Calculated properties

We ran HSE on an Au_C center in carbon [Fd-3m] and found that its dNN(Au–C) at q = +2 is 1.88 angstrom, its gold displacement from the lattice site in the +2 charge state is 0.07 angstrom, its dNN(Au–C) at q = +1 is 1.88 angstrom, its gold displacement from the lattice site in the +1 charge state is 0.05 angstrom, its dNN(Au–C) at q = 0 is 1.89 angstrom and its gold displacement from the lattice site in the 0 charge state is 0.00 angstrom.